r2SCAN+rVV10 with HSE06 band edges gives the CuGaS2(103)/CuInS2(103) heterointerface a band offset VBM(CuGaS2) − VBM(CuInS2) of -0.0517 eV and a band offset CBM(CuGaS2) − CBM(CuInS2) of 0.944 eV.
r2SCAN+rVV10 with HSE06 band edges predicts that Pnna GeAsSe(001) on Pna21 ZnSiN2(010) has a band offset VBM(GeAsSe) − VBM(ZnSiN2) of 0.224 eV and a band offset CBM(GeAsSe) − CBM(ZnSiN2) of -2.38 eV.